First-principles data

We ran r²SCAN on Ge1 K2 Li2 O4 (space group P-1) and found that its electron effective mass for density of states calculations is 0.48 mₑ, its electron effective density of states (Nc) at 300 K is 8.3e+18 per cm³, its energy of the next conduction band above the lowest one is 1.93 eV, its hole mass is 6.0 mₑ, its valence-band density-of-states effective mass is 9.8 mₑ and its valence band effective density of states N_v at 300 K is 7.7e+20 per cm³. We ran r²SCAN on KLi2PbF8 (space group P-1) and found that its electron effective mass for density of states calculations is 5.6 mₑ, its electron effective density of states (Nc) at 300 K is 3.3e+20 per cm³, its energy distance to the next-lowest conduction band with the same spin orientation is 1.44 eV, its spin splitting between the conduction band edges is 1.25 eV, its hole mass is 25 mₑ and its valence-band density-of-states effective mass is 15 mₑ.